First-principles data

InGaZnO4 in the amorphous phase, O atom (bonded to 2 Ga and 1 Zn; to 1 In, 2 Ga and 1 Zn without the defect; 3.20 Å from the defect) at an O vacancy (charge 0; the missing O was bonded to 1 In, 1 Ga and 2 Zn; nearest metals Ga at 1.8 Å, In at 2.3 Å, Zn at 2.5 Å, Zn at 2.5 Å and Zn at 3.2 Å) / r²SCAN (remark: not checked against measurements; a learned potential made the glass; with the core hole its sign may differ) / initial-state O 1s binding-energy shift (relative to its element's mean in the defect-free film) 0.12 eV / initial-state O 1s binding-energy shift (relative to the same atom without the defect) -0.30 eV